Si: the Si(001) surface with 3 Cl added and 2 Si removed, structure f3aed0 / PBEsol / relative energy (starting structure = 0): 0.22 eV